- an O vacancy with added F near the interface of SiO2 on the polar faces of 4H-SiC, 0.9 Å into the amorphous SiO2 from interface 1, the Si face, (0001), of 4H-SiC against SiO2: TASK (remark: one site in one model; shallow levels aren't counted; the passivant doesn't stay bonded at the defect) stable charge state in the p-type limit (EF at the top of the 4H-SiC valence band) 1 e, defect charge state with the Fermi level at the conduction band edge of 4H-SiC -1 e